DFT results

formula	space group	theory	remark	highest zone-center phonon [cm-1]
ZnCdN12	P1	PBEsol	without LO-TO splitting	2212
Sc6Bi3TeSe2	No. 12	SevenNet-0 (machine-learned potential)	without LO-TO splitting	197